amorphous InGaZnO4 (cooled at 3 K/ps), 24 Zn atoms, defect-free, quenched sample 4 / r2SCAN meta-GGA (remark: not checked against measurements; a learned potential made the glass) / Zn 1s XPS binding energy shift from the all-Zn average (initial-state approximation, mean of the 22 sites coordinated to 4 O): 0.01 eV
amorphous InGaZnO_x (In/Ga/Zn molar ratio 10/1/1), 6 Zn atoms, defect-free, melt-quenched sample 3 / r2SCAN meta-GGA (remark: not checked against measurements; a learned potential made the glass) / Zn 1s XPS binding energy shift from the all-Zn average (initial-state approximation, mean of the 3 sites coordinated to 4 O): 0.14 eV / Zn 1s XPS binding energy shift from the all-Zn average (initial-state approximation, mean of the 3 sites coordinated to 5 O): -0.14 eV
amorphous InGaZnO_x (In/Ga/Zn molar ratio 2/2/1), 14 Zn atoms, defect-free, melt-quenched sample 4 / r2SCAN meta-GGA (remark: not checked against measurements; a learned potential made the glass) / Zn 1s XPS binding energy shift from the all-Zn average (initial-state approximation, mean of the 8 sites coordinated to 4 O): -0.02 eV / Zn 1s XPS binding energy shift from the all-Zn average (initial-state approximation, mean of the 6 sites coordinated to 5 O): 0.03 eV
amorphous In-Zn oxide (In:Zn = 1:3), 54 Zn atoms, defect-free, quenched sample 3 / r2SCAN meta-GGA (remark: not checked against measurements; a learned potential made the glass) / Zn 1s XPS binding energy shift from the all-Zn average (initial-state approximation, mean of the 41 sites coordinated to 4 O): -0.01 eV / Zn 1s XPS binding energy shift from the all-Zn average (initial-state approximation, mean of the 11 sites coordinated to 5 O): -0.11 eV
amorphous InGaZnO_x (In/Ga/Zn molar ratio 2/1/2), 28 Zn atoms, defect-free, melt-quenched sample 3 / r2SCAN meta-GGA (remark: not checked against measurements; a learned potential made the glass) / Zn 1s XPS binding energy shift from the all-Zn average (initial-state approximation, mean of the 19 sites coordinated to 4 O): 0.08 eV / Zn 1s XPS binding energy shift from the all-Zn average (initial-state approximation, mean of the 8 sites coordinated to 5 O): -0.16 eV
amorphous InGaZnO_x (In/Ga/Zn molar ratio 3/1/2), 24 Zn atoms, defect-free, melt-quenched sample 2 / r2SCAN meta-GGA (remark: not checked against measurements; a learned potential made the glass) / Zn 1s XPS binding energy shift from the all-Zn average (initial-state approximation, mean of the 20 sites coordinated to 4 O): 0.01 eV / Zn 1s XPS binding energy shift from the all-Zn average (initial-state approximation, mean of the 4 sites coordinated to 5 O): -0.06 eV
amorphous In-Ga-Zn oxide (In:Ga:Zn = 1:1:2), 36 Zn atoms, defect-free, quenched sample 1 / r2SCAN meta-GGA (remark: not checked against measurements; a learned potential made the glass) / Zn 1s XPS binding energy shift from the all-Zn average (initial-state approximation, mean of the 30 sites coordinated to 4 O): -0.04 eV / Zn 1s XPS binding energy shift from the all-Zn average (initial-state approximation, mean of the 4 sites coordinated to 5 O): -0.03 eV
amorphous InGaZnO_x (In/Ga/Zn molar ratio 5/1/6), 36 Zn atoms, defect-free, melt-quenched sample 3 / r2SCAN meta-GGA (remark: not checked against measurements; a learned potential made the glass) / Zn 1s XPS binding energy shift from the all-Zn average (initial-state approximation, mean of the 29 sites coordinated to 4 O): 0.03 eV / Zn 1s XPS binding energy shift from the all-Zn average (initial-state approximation, mean of the 7 sites coordinated to 5 O): -0.13 eV
amorphous InGaZnO_x (In/Ga/Zn molar ratio 1/4/1), 12 Zn atoms, defect-free, melt-quenched sample 1 / r2SCAN meta-GGA (remark: not checked against measurements; a learned potential made the glass) / Zn 1s XPS binding energy shift from the all-Zn average (initial-state approximation, mean of the 9 sites coordinated to 4 O): -0.04 eV / Zn 1s XPS binding energy shift from the all-Zn average (initial-state approximation, mean of the 3 sites coordinated to 5 O): 0.12 eV